Within GGA-PBEsol, wurtzite-structure GaN ((0001) thin film under -2% biaxial strain) (remark: not checked against measurements) is found to have a longitudinal sound speed along c at open circuit of 8.24 km/s.
Within LAK on r2SCAN geometries, an O atom (bonded to 2 In and 1 Ga; 3.54 Å from the defect) at interstitial H (charge +1; as a hydroxyl; nearest metals In at 2.6 Å, In at 2.7 Å, In at 2.8 Å, In at 2.9 Å and In at 3.0 Å) in amorphous In-Ga oxide (In:Ga = 3:1) (remark: such values missed their lab check; a learned potential made the glass; includes a lasting rearrangement of the glass) is found to have a quadrupole coupling C_Q of ¹⁷O of 4.85 MHz.
Within PBEsol ΔSCF on r2SCAN+rVV10 geometries, a surface Hf atom (bonded to 5 F and 3 O; 1.8 Å below the surface's top heavy atom; one of 3 alike) of fluorinated monoclinic HfO2(-111) with a surface F density of 18.3 × 10¹⁴ cm⁻² (remark: its lab check passed, but had no case like this; the surface is metastable, as it has a lower form; less sure for a transition metal in a compound) is found to have a core-level Hf 4f7/2 binding-energy shift (relative to the substrate's own line) of 0.76 eV.
the gas-phase reaction Hf(MeCp)2(CH3)2 + SiH3OH → Hf(OSiH3)(MeCp)(CH3)2 + MeCpH (second reactant: a molecular model of a lone silanol, in its smallest model; surface modeled: silica; MeCpH: 1-methylcyclopentadiene) was studied in PW6B95-D3(BJ)//ωB97X-D3(BJ) (remark: not checked against measurements; part of the path wasn't followed, so the barrier may be higher), where its activation enthalpy at 298 K (from separated reactants, singlet path) equals 67.7 kJ/mol.